DFT results

| Crystal | Space group | Method | Remark | ΔH$_{mix}$ relative to Ga$_2$TeSe (P$\bar{6}$m2) and Ga$_2$SSe (P$\bar{6}$m2) [meV/atom] |
|---|---|---|---|---|
| Ga6TeS2Se3 | P321 | DFT (LDA) | doubtful: it includes the strain energy of another functional's geometry | -6.664 |